Computed values

Within DFT (r2SCAN), Ca₃Cu₄Si₄ (Immm, orthorhombic) is found to have an ω_log of 16.9 meV, a London magnetic penetration depth of the defect-free crystal from r2SCAN of 60 nm, a r2SCAN superconducting coherence length in the clean limit of 997 nm and an electron–phonon coupling constant times mean square phonon energy in r2SCAN of 208 meV².